Calculated properties

O_i in a-In-Zn-O (In:Zn = 1:2), at a site where it rests at charge 0 as a peroxide ion, with O bonded to Zn at 1.99 Å, In at 2.13 Å, Zn at 2.45 Å, and O bonded to Zn at 2.08 Å, In at 2.30 Å, In at 2.31 Å, Fermi level at the conduction band minimum, against ½O2 by DD-PBE0 (remark: a learned potential made the glass; not checked against measurements, and a related check on crystals missed; one site in one model; includes a lasting rearrangement of the glass) -> formation energy in charge state -2 -1.35 eV
CHNH adsorbed on Mo/N-terminated β-Mo2N(001) by r2SCAN+rVV10//rev-vdW-DF2 (remark: the same calculation in rev-vdW-DF2 missed its lab check) -> formation energy E_f with respect to gaseous CH4, NH3 and H2 0.49 eV
ZnO on the (110) surface of molybdenum by rev-vdW-DF2 (remark: this method missed its lab check; some starts fell apart, so it may be short-lived) -> formation energy referenced to solid Zn and gas-phase H2O and H2 -0.78 eV
interstitial O in amorphous In-Ga-Zn oxide (In:Ga:Zn = 5:1:6), at a site where it rests at charge 0 as a peroxide ion, with O bonded to In at 2.20 Å, In at 2.28 Å, In at 2.55 Å, and O bonded to In at 2.23 Å, In at 2.28 Å, Zn at 2.40 Å, Fermi level at the conduction band minimum, against ½O2 by DD-PBE0 (remark: a learned potential made the glass; not checked against measurements, and a related check on crystals missed; a single hole may be bound too weakly; one site in one model) -> formation energy in charge state -1 0.49 eV
IrO on the (211) surface of iridium by RPBE//rev-vdW-DF2 (remark: the same calculation in rev-vdW-DF2 missed its lab check) -> formation energy referenced to solid Ir and gas-phase H2O and H2 0.29 eV
SiC adsorbed on Al/Ir-terminated IrAl(110) by optB88-vdW//rev-vdW-DF2 (remark: the same calculation in rev-vdW-DF2 missed its lab check) -> formation energy E_f with respect to gaseous CH4, SiH4 and H2 1.88 eV
Ru(CH3CH) adsorbed on Ru(10-11) by rev-vdW-DF2 (remark: this method missed its lab check) -> formation energy referenced to solid Ru and gas-phase CH4 and H2 1.79 eV
interstitial H atom in the vicinity of the a-Al2O3/a-In3GaZn2O8 interface, within amorphous In3GaZn2O8, 3.3 Å off interface 2, attached to 1 O in charge state q = +1, to 1 In and 1 Zn in charge state q = -1, electron chemical potential at the VBM of a-In3GaZn2O8, H2 molecules as reference by r2SCAN (remark: one site in one model; not checked against measurements) -> defect formation energy in charge state +1 -1.73 eV, defect formation energy in charge state -1 2.06 eV